DFT results

Task: estimate the HSE06@PBE result for Sn2GeSi3N8 (Pm) (+2.4% uniaxial strain along [001]).
Answer: calculated smallest direct gap 3.215 eV